First-principles data

When the gas-phase dissociative ionization e⁻ + Co(NH2)(iPr-amd) → Co(NH2) + iPr-amd⁺ (rearranged) + 2 e⁻ (iPr-amd: N,N'-diisopropylacetamidinato) is calculated with ωB97M-V//ωB97X-D3(BJ) (remark: not checked against measurements; spin-contaminated), the thermochemical threshold energy at 0 K is 9.44 eV. When an O atom (bonded to 1 In and 2 Ga; to 2 In and 2 Ga without the defect; 2.14 Å from the defect) at an O vacancy (charge +2; the missing O was bonded to 2 In and 2 Ga; nearest metals Ga at 2.3 Å, Ga at 2.3 Å, In at 2.4 Å, In at 2.4 Å and In at 3.6 Å) in amorphous In-Ga oxide (In:Ga = 2:1) is calculated with HSE06 on r2SCAN geometries (remark: such values missed their lab check; a learned potential made the glass; the sign means little, as η is near 1), the quadrupole coupling C_Q of ¹⁷O is 4.37 MHz. We ran HSE06 ΔSCF on r2SCAN+rVV10 geometries on an O atom (bonded to C; one of 5 alike) of intact adsorbed Mo(CO)6 on amorphous HfO₂ with 6.7 F atoms/nm² (adsorption density 0.84 nm⁻²) (remark: not checked against measurements; one small patch, and a learned potential made the glass; the surface is metastable, as it has a lower form) and found that its core-level O 1s binding-energy shift (relative to O bonded to C in gaseous hexacarbonylmolybdenum) is 0.06 eV. We ran GGA-PBEsol on the band of the Ge-N stretch of N bonded to two C and Ge (mixed with the motion of the slab's own bonds; the lower in wavenumber of 2 such; one mode per cell) at the reacting site after the step Ge-H* + Hf(NEtMe)4 → Ge-NEtMe* + HfH(NEtMe)3 on H-saturated Ge(100)-2×1 (two H per dimer, one on each Ge) (cell area 1.3 nm²) (remark: not checked against measurements; the product may have lower forms; rough, from few k-points) and found that its infrared intensity (per cell, summed over both in-plane directions) is 5.1 km/mol.